First-principles data

Calculations on Sc2RhGa8 (space group P4/mmm) with r2SCAN yield a density of 6.74 g/cm3, an energy above the lowest-energy combination of other phases of 0 meV atom⁻¹, a cohesive energy E_c of 3.84 eV per atom and a total density of states (TDOS) at E_F of 0.32 per eV per atom.

With r2SCAN+rVV10, we obtain for MgHgTe2 (space group R3m) a density of 5.86 g/cm3, an energy above the lowest-energy combination of other phases of 11 meV atom⁻¹ and a cohesive energy E_c of 2.48 eV per atom.

Calculations on TiNb3S6 (space group P6_322) with r2SCAN yield a density of 4.73 g/cm3, an energy above the lowest-energy combination of other phases of -38 meV atom⁻¹, a cohesive energy E_c of 5.64 eV per atom and a total density of states (TDOS) at E_F of 0.04 per eV per atom.

With r2SCAN, we obtain for K6PdSn2 (space group R-3m) a density of 2.71 g/cm3, an energy above the lowest-energy combination of other phases of 57 meV atom⁻¹, a cohesive energy E_c of 1.93 eV per atom and a total density of states (TDOS) at E_F of 0.32 per eV per atom.

With r2SCAN+rVV10, we obtain for Zn3TeS2 (space group Cc) a density of 4.88 g/cm3, an energy above the lowest-energy combination of other phases of 40 meV atom⁻¹ and a cohesive energy E_c of 3.06 eV per atom.

Calculations on Ba2ThS4 (space group Pbam) with r2SCAN yield a density of 4.88 g/cm3, an energy above the lowest-energy combination of other phases of -3 meV atom⁻¹ and a cohesive energy E_c of 5.53 eV per atom.

Calculations on Hf3Co8Cu (space group Cmcm) with r2SCAN yield a density of 11.26 g/cm3, an energy above the lowest-energy combination of other phases of 14 meV atom⁻¹, a cohesive energy E_c of 5.29 eV per atom and a total density of states (TDOS) at E_F of 0.70 per eV per atom.

Calculations on Hf7As4 (space group C2/m) with r2SCAN yield a density of 12.22 g/cm3, an energy above the lowest-energy combination of other phases of 5 meV atom⁻¹, a cohesive energy E_c of 6.04 eV per atom and a total density of states (TDOS) at E_F of 0.44 per eV per atom.

With r2SCAN, we obtain for Fe2Zn11 (space group I-43m) a density of 7.80 g/cm3, an energy above the lowest-energy combination of other phases of 13 meV atom⁻¹, a cohesive energy E_c of 1.97 eV per atom and a total density of states (TDOS) at E_F of 0.33 per eV per atom.

With r2SCAN, we obtain for Sc5N4 (space group R-3m) a density of 4.01 g/cm3, an energy above the lowest-energy combination of other phases of 16 meV atom⁻¹, a cohesive energy E_c of 6.31 eV per atom and a total density of states (TDOS) at E_F of 0.28 per eV per atom.

Calculations on Ba3La8AuF32 (space group Cm) with PBEsol yield a density of 5.67 g/cm3 and an energy above the lowest-energy combination of other phases of 76 meV atom⁻¹.

Calculations on PrCrThN3 (space group Imm2) with r2SCAN+rVV10 yield a density of 8.89 g/cm3, an energy above the lowest-energy combination of other phases of 4 meV atom⁻¹ and a total density of states (TDOS) at E_F of 0.11 per eV per atom.

As measured, V3O5 (Magnéli phase, P2/c) has a density of 4.76 g/cm³. With r2SCAN+U, we obtain for trivanadium pentoxide (space group P-1) a density of 4.69 g/cm3 and an energy above the lowest-energy combination of other phases of -10 meV atom⁻¹.

Calculations on Pd6Au3Ga (space group P2_1/m) with r2SCAN yield a density of 13.80 g/cm3, an energy above the lowest-energy combination of other phases of 5 meV atom⁻¹, a cohesive energy E_c of 4.02 eV per atom and a total density of states (TDOS) at E_F of 0.53 per eV per atom.

Experiment gives MgS (Fm-3m) a cohesive energy of 185 kcal/mol (six-coordinate structure). Experiment gives MgS (cubic, Fm-3m) a density of 2.68 g/cm³ (298 K). Calculations on wurtzite MgS (space group P63mc) with r2SCAN+rVV10 yield a density of 2.09 g/cm3, an energy above the lowest-energy combination of other phases of 48 meV atom⁻¹ and a cohesive energy E_c of 4.09 eV per atom.

With r2SCAN, we obtain for PdGeS (space group Pca2_1) a density of 6.77 g/cm3, an energy above the lowest-energy combination of other phases of -29 meV atom⁻¹ and a cohesive energy E_c of 4.14 eV per atom.

Calculations on Pr2PtO4 (space group Cmce) with r2SCAN yield a density of 8.59 g/cm3 and an energy above the lowest-energy combination of other phases of 9 meV atom⁻¹.

Calculations on Mg2CrIr5B2 (space group P4/mbm) with r2SCAN yield a density of 13.92 g/cm3, an energy above the lowest-energy combination of other phases of -12 meV atom⁻¹, a cohesive energy E_c of 5.95 eV per atom and a total density of states (TDOS) at E_F of 0.20 per eV per atom.

Calculations on Y2ZnS4 (space group Pnma) with r2SCAN yield a density of 3.67 g/cm3, an energy above the lowest-energy combination of other phases of 17 meV atom⁻¹ and a cohesive energy E_c of 5.05 eV per atom.

In the lab, ZrAl3 (tetragonal, I4/mmm) shows a density of 4.1 g/cm³. With r2SCAN, we obtain for L12 zirconium trialuminide a density of 4.19 g/cm3, a cohesive energy E_c of 4.62 eV per atom and a total density of states (TDOS) at E_F of 0.421 per eV per atom.

Experiment gives Ta3B2 (P4/mbm) a density of 15 g/cm³ (X-ray). Calculations on Ta3B2 (space group P4/mbm) with r2SCAN yield a density of 14.92 g/cm3, an energy above the lowest-energy combination of other phases of -32 meV atom⁻¹, a cohesive energy E_c of 7.99 eV per atom and a total density of states (TDOS) at E_F of 0.24 per eV per atom.

Calculations on Y4C7 (space group P2_1/c) with r2SCAN yield a density of 4.59 g/cm3, an energy above the lowest-energy combination of other phases of -40 meV atom⁻¹ and a cohesive energy E_c of 6.79 eV per atom.

Calculations on BiCo2O6 (space group P-31m) with r2SCAN+rVV10 yield a density of 7.54 g/cm3, an energy above the lowest-energy combination of other phases of 5 meV atom⁻¹, a cohesive energy E_c of 4.46 eV per atom and a total density of states (TDOS) at E_F of 0.56 per eV per atom.

Calculations on KAu2Bi4 (space group P4_2/mnm) with r2SCAN+rVV10 yield a density of 10.37 g/cm3, an energy above the lowest-energy combination of other phases of 49 meV atom⁻¹, a cohesive energy E_c of 2.80 eV per atom and a total density of states (TDOS) at E_F of 0.27 per eV per atom.